With r2SCAN+DMFT at 600 K with no U on the anions, paramagnetic, at long wavelengths, we obtain for beta-nickel(II) pyrophosphate a static electronic refractive index (DFT+DMFT) of 1.71.
Calculations on a Sr₂TeF₂(101) slab (space group I4/mmm) with r2SCAN meta-GGA (remark: perhaps lowered by a distortion) yield an E_surf of 0.60 J/m^2.
With linear response in r2SCAN, we obtain for AuAs₂ (space group Pa-3) an electron-phonon coupling parameter λel-ph of 0.39.
With HSE06 hybrid DFT, we obtain for InHg₂AgS₄ (space group Cm) a B (HSE06) of 55 GPa, a HSE06 shear modulus G of 17 GPa and an E (HSE06) of 47 GPa.
Calculations on BaCuSn2 (space group Cmcm) with r2SCAN meta-GGA yield a ρ_calc of 6.63 g/cc, a signed distance to the hull of all other phases (positive above) of 25 meV per atom, an E_coh per atom of 3.59 eV atom⁻¹ and a total DOS at the Fermi energy of 0.45 per eV per atom.
With r2SCAN meta-GGA, we obtain for silver tetrachloroaluminate (AgAlCl₄) (space group I-4) a bulk modulus K of 8 GPa.
With r2SCAN meta-GGA, we obtain for Sn₂Mo (space group P6₂22) a formation energy of 0.06 eV atom⁻¹.
With r2SCAN meta-GGA, we obtain for a L12 Co₃Ti(221) slab (space group Pm-3m) an E_surf of 2.65 J/m^2.